DFT results

WSe$_2$ (0001) [P6$_3$/mmc] on top of RbBr (100) [Fm-3m] by r²SCAN+rVV10 -> work of separation per unit area 0.223 J/m2, shortest interatomic distance across the interface 3.61 Å, interface dipole (ID) 0.215 eV
CaNb$_2$O$_4$ (010) [Pbcm] on top of KAlF$_4$ (102) [P4/mbm] by r²SCAN+rVV10 -> work of separation per unit area 0.887 J/m2, shortest interatomic distance across the interface 2.34 Å, interface dipole (ID) 1.08 eV